DFT results

- Cu self-diffusion along the coincidence interface of Cu(111) with O-terminated α-quartz SiO2(0001), coincidence-site match of 4:1 surface cells, θ = 0°, SiO2 strain 2.8%, 2.8%: r2SCAN meta-GGA (remark: this method missed its lab check; an idealized interface) energy required to form a Cu vacancy 0.25 eV, E_f(Cu_i) 0.54 eV
- Cu self-diffusion along the coincidence interface of Cu(111) with bcc Ta(110), 14:10 coincidence cell, rotation angle 10.2°, Ta strained by 3.1% and -2.7%: r2SCAN meta-GGA (remark: this method missed its lab check; an idealized interface) energy required to form a Cu vacancy 0.49 eV, E_f(Cu_i) 1.82 eV
- Cu self-diffusion along the Σ11 (113)[1-10] symmetric tilt grain boundary in fcc Cu: DFT (PBEsol) (remark: the same calculation in r2SCAN missed its lab check) energy required to form a Cu vacancy 1.10 eV, E_f(Cu_i) 2.09 eV
- Cu self-diffusion along the coincidence interface of Cu(001) with TiN(001), matched at 13:9 surface cells, rotated by 33.7°, TiN strained by 1.5% and 1.5%: RPBE (remark: the same calculation in r2SCAN missed its lab check; an idealized interface) energy required to form a Cu vacancy 0.31 eV, E_f(Cu_i) 0.34 eV